First-principles data

According to N12, P at the O position in ilmenite TiNiO3 (on 1 of 24 sublattice sites) (remark: not the ground state; doubtful: the moment doesn't fit the electron count, so bands are partly filled on this k-mesh) has a net μ_spin per cell of 14.78 μB and a largest single-site spin moment (m_max) of 1.467 μB.